Calculated properties

Compound  System  Method  Remark  E_TS − E(separated reactants) [eV]  Transition-state energy relative to the adsorbed state [eV]
a-HfO2 slab with 6.7 surface OH per nm²  reaction [C8H17O3P]* + HfCl4 → Cl* + [C8H17O3P]HfCl3* at a full inhibitor layer of octylphosphonic acid (bound by OctPO3H2 + OH* → PC8H17O3* + H* + H2O; 5.0 per nm²), 1.19 nm² cell  r2SCAN+rVV10  not checked against measurements; one patch of a glass that a learned potential made; the reference layer relaxed to a lower form; the top may be a constrained point on the way into the layer  1.33  1.69